Calculated properties

- A-type lanthanum oxide, complex formed by F substituting for O and Sr substituting for La, charge +1, spin 1/2, on the O site with 6 La at a mean 2.73 Å, about C1 symmetry, nucleus: O with 3 La at 2.34 to 2.49 Å and 1 Sr at 2.43 Å, 3.06 Å from the atom with the most spin: DD-PBE0 on HSE06 geometries (remark: a lower, rearranged state exists) isotropic hyperfine interaction with the oxygen-17 nucleus -5.76 MHz, ¹⁷O dipolar hyperfine coupling T (A∥ = a_iso + 2T) -9.00 MHz, nuclear quadrupole coupling constant of ¹⁷O -1.62 MHz, Voronoi spin population of the atom 0.052 electrons
- YCoGe₂ in Cmcm, no. 63: r2SCAN meta-GGA (remark: not checked against measurements) Y s contribution to the projected density of states at the Fermi level 1 %, Y p-state weight in the summed PDOS at EF 1 %, percentage Y d character of the projected density of states at the Fermi level 26 %, Co s contribution to the projected density of states at the Fermi level 1 %, Co p-state weight in the summed PDOS at EF 2 %, percentage Co d character of the projected density of states at the Fermi level 42 %
- (111)-oriented CoSi₂ with a bare surface ending in the atomic planes Si, Co, Si, surface Co atom (bonded to 7 Si, and to Hf of the adsorbate; 0.5 Å below the adsorbate-free surface's top heavy atom) beside intact adsorbed HfI4, surface coverage 0.91 nm⁻²: r2SCAN on r2SCAN+rVV10 geometries (remark: at best metastable, as a reacted form is lower) Bader charge on Co in the ground state -1.23 e, final-state Bader charge of Co, including the core-hole charge -0.91 e
- an extra Ni atom in amorphous Si4O5N2, charge +1, mean over cells: HSE06 on r2SCAN geometries (remark: not checked against measurements; a learned potential made the glass) barrier to diffuse 10 Å from its lowest-energy site 1.74 eV
- reaction Ir(Me-amd)(CO)* → Ir(Me-amd)* + CO* on Si-terminated IrSi(011) (axes b < a < c) precovered with 15.3 Si per nm², 1.57 nm² cell, Me-amd: N,N'-dimethylacetamidinate: harmonic transition-state theory on r2SCAN+rVV10//rev-vdW-DF2 (remark: the same calculation in rev-vdW-DF2 missed its lab check on clean surfaces' barriers; the surface itself rearranges; the layer is metastable) log10 k_fwd (s⁻¹) at 200 °C 3.1, log10 k_fwd (s⁻¹) at 300 °C 5.0, log10 k_fwd (s⁻¹) at 400 °C 6.3
- hydroxylated α-Al₂O₃(0001) surface with 15.3 nm⁻² of bridging OH, reaction O-H* + P(NMe2)3 → O-P(NMe2)2* + HNMe2 (first ligand exchange), lateral cell size 1.37 nm²: r2SCAN+rVV10 top of the slab's occupied states referenced to vacuum before the step -5.57 eV, vacuum-aligned lowest empty level of the slab before the surface reaction -0.60 eV, change in outward dipole moment per cell from the initial surface to the transition state 0.28 e Å, q_Hirshfeld(reacting O) at the TS -0.30 e
- Si-doped GaAlAs₂ (P-4m2, 3.12% of Ga sites substituted, 3.4×10²⁰ cm⁻³), ordered alloy, periodic dopants in charge state q = 0, undoped lattice parameters from r2SCAN, w/o SOC: LAK on r2SCAN geometries (remark: not checked against measurements) energy of the lowest split conduction-band-edge level in the doped crystal relative to the undoped edge -0.154 eV, spectral weight of the lowest CBM-derived level 37 %, change in energy on doping of the second-lowest level arising from the conduction band edge splitting -0.043 eV, CB-edge spectral weight in the 2nd-lowest split level 48 %, energy change from undoped to doped crystal for the third-lowest sublevel of the conduction band minimum 0.094 eV, SW of the third-lowest conduction-band-edge sublevel 9 %
- HfO2/SiO2 on Si0.75Ge0.25(001) strained to Si, Si atom (bonded to 2 H at 1.48 to 1.49 Å, 1 O at 1.64 Å and 1 Ge at 2.39 Å; bonded to the added H; 0.1 Å into the amorphous SiO2 from the Si0.75Ge0.25/SiO2 interface at the channel's lower face) at interstitial H (charge +1; 1.4 Å into the amorphous SiO2 from the Si0.75Ge0.25/SiO2 interface at the channel's lower face) in a stack: PBEsol ΔSCF on HSE06 geometries (remark: atoms' shifts narrowly missed their lab check; one small model of the interface; the alloy is an ordered stand-in; not converged with the cell's size; the frozen core made Si's shifts 12% too large in test molecules) Si 2p BE shift vs. the same atom without the defect 0.14 eV, initial-state component of the Si 2p CLS vs. the same atom in the defect-free cell 0.15 eV, final-state term of ΔEB(Si 2p) relative to the same atom in the defect-free model -0.01 eV
- gaseous SiMe3, name: trimethylsilyl radical: G0W0@ωB97X-D3(BJ)//ωB97X-D3(BJ) (remark: not checked against measurements) binding energy of occupied level 1 counted down from the HOMO, degenerate levels counted once 7.6 eV, binding energy of occupied level 2 counted down from the HOMO, degenerate levels counted once 11.1 eV, binding energy of occupied level 3 counted down from the HOMO, degenerate levels counted once 13.8 eV, binding energy of occupied level 4 counted down from the HOMO, degenerate levels counted once 14.0 eV, binding energy of occupied level 5 counted down from the HOMO, degenerate levels counted once 14.5 eV, binding energy of occupied level 6 counted down from the HOMO, degenerate levels counted once 15.2 eV
- the aqueous cleavage of the Hf-O bond of Hf(OH)3-OHf(OH)3 (a cluster model of HfO2) by HF, 2 further explicit waters, etchant at 1 mol/L, an alternative to the lowest path found, a path on which the metal first binds the new group: ωB97M-V/SMD//B3LYP-D4 (remark: this method missed its lab check; the metal has fewer neighbors than in many solids, so may react far more easily than its film; the metal may hold too few waters; ωB97M-V's barriers on metals are below measured ones; forms with a further bridge, which can be much lower, were left out) activation free energy at 25 °C (largest rise from the reactants or any earlier minimum) 53.6 kJ/mol
- interstitial O near the interfaces of the Hf₀.₅Zr₀.₅O₂/SiO₂/Si(001) structure, 1.9 Å into the amorphous Hf0.5Zr0.5O2 from interface 3, the second interface of SiO2 with Hf0.5Zr0.5O2, bonded to 1 Hf + 1 O + 1 Zr at charge 0, bonded to 1 Hf + 1 Zr at charge -2: r2SCAN meta-GGA (remark: one site in one model; shallow levels aren't counted; includes a wider rearrangement of the stack; the defect moves or rebonds away from this site; its depth differs with its charge) charge state of lowest formation energy over the whole Si band gap -2 e
- elementary step Hf(N(CH₃)₂)(Cp)* → Hf(N(CH₃)₂)* + (Cp)* on the mixed Hf/N termination of HfN(100): harmonic transition-state theory on rev-vdW-DF2 (remark: this method missed its lab check on barriers; close to its periodic image, so may depend on the cell's size) log10 k_fwd (s⁻¹) at 200 °C -6.8, log10 k_fwd (s⁻¹) at 300 °C -3.3, log10 k_fwd (s⁻¹) at 400 °C -0.8, log10 kb (s⁻¹ per site, unit coverages) at 300 °C 7.4